{"formula": "Ga3AlAsP3", "sg": "Pm", "xc": "HISS", "volume [Å³/atom]": 20.7}
{"formula": "Sc₃Co₂Ga", "sg": "#123", "case": "under uniaxial strain of -1.2% in the [001] direction", "xc": "r²SCAN", "volume [Å³/atom]": 16.7}